a mean-field microkinetic model on rev-vdW-DF2 (worse than guessing on published processes) predicts that the Ru(acac)3–O2–H2 thermal ALD process for Ru on Ru(0001) (doses: 10 Pa for 2 s then 100 Pa for 10 s then 100 Pa for 10 s, with 5 s purges, acac: acetylacetonate) (remark: this model missed its lab check; the model has no sink for the precursor's carbon, so any that stays limits growth; no sign that the precursor is stable; the precursor may go on decomposing, so the real window may end far lower; the film may be impure) has an upper edge of the ALD window within the scanned range of 50 to 400 °C of 400 °C.